First-principles data

Formula, Space group, Case, Functional, Computed band gap [eV], observed
fluorite-type MgF₂, -, -, HSE06 hybrid DFT, 8.64, MgF2 (P42/mnm): band gap 12.0 eV
Ti₄PbSiN₂, P2/m, -, rev-vdW-DF2, 0.00, -
Ca2Ta2O7, Fd-3m, -, DFT-LDA, 2.43, -
TaMoS₂Se₂, -, two-dimensional (2D) nanosheet, WC, 0.00, -